Crystal & Symmetry & System & Method & Remark & Result \\
\hline
Zr$_3$IrNi$_2$Zn$_3$ & P$\bar{6}$2m & - & SevenNet-l3i5 (machine-learned potential) & without LO-TO splitting & highest optical phonon frequency at Γ 227 cm^-1 \\
NbNi$_2$Al$_5$ & I4/mmm & - & EV93 & - & electronic DOS in a window of about ±0.2 eV centered on the Fermi energy 0.290 states/eV per atom \\
Ba$_2$N$_2$At & C2/c & (010) facet, d$_{slab}$ = 6.6 Å & rev-vdW-DF2 & - & electronic DOS in a window of about ±0.2 eV centered on the Fermi energy 0.341 states/eV per atom \\
La$_3$Rh$_9$P$_2$ & P$\bar{3}$m1 & neutral V$_{\mathrm{La}}$ defect (site 2 of 2), 28-atom host supercell, chemical potentials taken from the elemental phases & HSE06 & doubtful: it includes the strain energy of another functional's geometry & formation energy 6.78 eV \\